DFT results

K7Ca8Bi8MgCl48 (P1, #1) | DFT (PBEsol) (remark: the magnetic order is undecided) | max. atomic moment: 0.27 Bohr magnetons | volume magnetization μ_0M: 0.01 T